First-principles data

La2Nb2O5S2 (space group I4/mmm), N substituting for O (4-fold site), 10% N / WC / DOS within ~0.4 eV of EF: 0.324 states/eV per atom
wolframite-type GaNbO4 / WC / me*: 1.03 m_e
(10-11)-oriented Mo2O3 surface (space group R-3c, no. 167), film thickness 9.7 Å / SOGGA (remark: doubtful: it includes the strain energy of another functional's geometry) / γ_surf: 2.4 J/m2
Sr4CaTe5 (space group I4/mmm), neutral Te interstitial, 30-atom cell, from the pure elements / PBEsol / formation energy E_f: 1.9 eV
(11-20)-oriented PtNi3 surface (space group R-3m, no. 166), film thickness 3.9 Å / BEEF-vdW / work function: 5.0 eV
(110)-oriented TiTa2Nb2 surface (space group C2/m, no. 12), film thickness 13.0 Å / PBEsol / work function: 4.1 eV
BaTiSe3 (space group P3m1), (11-20) surface, 6.8 Å film / MS2 (remark: doubtful: it includes the strain energy of another functional's geometry) / γ_surf: -0.1 J/m2
Y3AuAl3Ge2 (space group P31m, no. 157), strontium-for-yttrium substitution (Sr_Y), 1 of 9 replaced / r²SCAN+D3(BJ)-ATM / DOS within ~0.4 eV of EF: 0.401 states/eV per atom
MnZnSnSe4 (space group Imma, no. 74) / r2SCAN / DOS within ~0.4 eV of EF: 0.210 states/eV per atom / spin polarization near the Fermi level: 45.78 % / highest spin moment of any atom: 4.418 Bohr magnetons
FrLuSe2, (11-20)-oriented film, thickness t ≈ 8 Å (ordered-cell indices), Cs substitution at the outermost Fr sites / HSE06 / EA: 1.8 eV
Hf2GaN (space group P63/mmc), (10-10) surface, 5.5 Å film / r²SCAN+SOC / work function: 4.2 eV
(001)-oriented Pt8In surface (space group I4/mmm, no. 139), film thickness 7.9 Å / PBEsol / γ_surf: 2.0 J/m2
CaSc4Zn5 (space group P4/mmm, no. 123) / r2SCAN / DOS within ~0.2 eV of EF: 0.697 states/eV per atom
Sr2Pd3AuGa4 (space group P-4m2), Li substituting for Ga (site 1 of 3), 1 in 16 / PBEsol / DOS within ~0.4 eV of EF: 0.498 states/eV per atom
(100)-oriented IrCuZnGa surface (space group I-4m2, no. 119), film thickness 3.8 Å / vdW-DF-C09 (remark: doubtful: it includes the strain energy of another functional's geometry) / γ_surf: 2.0 J/m2
Ni5Cu6 (space group C2/m) / mBEEF / DOS within ~0.4 eV of EF: 1.057 states/eV per atom
VMoNbS6, neutral missing sulfur atom (Va_S) (next to 2 Mo and 1 V) in a sheet, vs. pure elements, 27 atoms/cell / LDA (remark: doubtful: it includes the strain energy of another functional's geometry) / formation energy E_f: 2.9 eV
TiVO3 (space group R32, no. 155), neutral missing vanadium atom (Va_V), 40 atoms/cell / r2SCAN (remark: not the ground state) / mean radial displacement of the defect's first coordination shell (positive outward): 0.124 Å / maximum host-atom displacement Δr_max: 0.179 Å
MoRh2Al (space group P4/mmm) / v2-sregTM / DOS within ~0.2 eV of EF: 0.379 states/eV per atom / Fermi-surface average of vF: 5.241 10⁵ m/s
VHf3NbC5, (010)-oriented film, thickness t ≈ 9 Å (ordered-cell indices), W substitution at the outermost Nb sites / r2SCAN / work function: 3.7 eV
BaPt4B4 (space group I4/m, no. 87) / r2SCAN / formation energy from the elements: -0.5 eV atom⁻¹
Sc2ZrGa2, (101) film, about 12 Å thick (on the ordered crystal's own axes) / HSE06 / theoretical Eg: 0.0 eV
ScBiTe3, neutral missing scandium atom (V_Sc) in a sheet, vs. pure elements, 35 atoms/cell / PBEsol (remark: doubtful) / formation energy E_f: 5.2 eV
(010)-oriented Mg2CdS2Se surface (space group Cmc2_1, no. 36), film thickness 3.6 Å / PBEsol / EA: 3.2 eV
ScIn4N5 (space group I4/m), (100) surface, 10.9 Å film / HSE06 / EA: 4.1 eV
Ni8ZnSi2 (space group Immm), (010) surface, 9.3 Å film / PBEsol / DOS within ~0.2 eV of EF: 0.965 states/eV per atom
KTlPb2Br6 (space group R3, no. 146) / HSE06 / lattice parameter a: 8.106 Å / lattice constant c: 20.68 Å
SnZnGe2O6 (space group C2/c, no. 15) / rev-vdW-DF2 / theoretical minimum direct band gap: 2.303 eV
MoNi8 (space group I4/mmm, no. 139) / EAM (force field) / modulus of rigidity (Hill average): 69.33 GPa / Hill Young's modulus EH: 183.2 GPa / C11: 298.9 GPa / C12: 64.22 GPa / C13: 152.7 GPa / C33: 198.3 GPa
Sc4CSe3 (space group Cmmm, no. 65) / HISS / DOS within ~0.4 eV of EF: 0.248 states/eV per atom / modulus of rigidity (Hill average): 71.45 GPa / Hill Young's modulus EH: 173.8 GPa / Poisson's ratio (Hill): 0.217 / longitudinal wave speed cL in a polycrystal: 6.366 km s⁻¹ / vt (polycrystal): 3.829 km s⁻¹
(11-20)-oriented SrCuAs surface (space group P6_3/mmc, no. 194), film thickness 4.2 Å / r²SCAN+SOC / VBM depth below vacuum: 3.5 eV
Cu3Sn (space group P63/mmc) / rev-vdW-DF2 / DOS within ~0.4 eV of EF: 0.258 states/eV per atom